Formula	Space group	Case	Theory	Result
(100)-oriented orthorhombic NiGe surface	Pnma, no. 62	10.7-Å-thick slab	PET-OMat-S (machine-learned potential)	surface energy 1.6 J/m²
Pb2Sn2Se5S	-	2D form	LDA	formation energy -0.3 eV per atom
Nb3B2	P4/mbm, no. 127	-	LDA	density of states within about 0.4 eV of the Fermi level 0.322 states/eV per atom
ordered NbS0.75Se1.25	P3m1, no. 156	arsenic-for-selenium substitution (site 5 of 5), 1/15 substitution	PBE+D3(BJ)	lattice constant a 3.381 Å; lattice constant c 23.54 Å; mean distance from the doped site to its 3 nearest neighbours 2.610 Å; change in volume per atom -0.942 %